Simulation summary

## hexagonal La2O3 in P-3m1, N on O's site next to Si on La's site, charge -1, spin 1/2, on the O site with 4 La at a mean 2.39 Å, about C1 symmetry, nucleus: La with 7 O at 2.32 to 2.79 Å, 3.86 Å from the atom with the most spin
HSE06 hybrid DFT results
remark: this charge is never the stable one; the cell is far too small for this state; the isotropic part lacks core polarization
principal ¹³⁹La hyperfine value (smallest in size): 21.6 MHz
principal ¹³⁹La hyperfine value (middle in size): 22.5 MHz
principal ¹³⁹La hyperfine value (largest in size): 22.9 MHz